First-principles data

DFT (PBEsol) run on Co2P (Fm-3m), on the lattice of Ir2P finished: density of states within about 0.2 eV of the Fermi level = 0.902 states/eV per atom, mean Fermi velocity = 3.263 10⁵ m/s, shear modulus (Hill average) = 52.00 GPa, Young's modulus (Hill average) = 119.0 GPa, elastic constant C11 = 171.0 GPa, elastic constant C12 = -2.01 GPa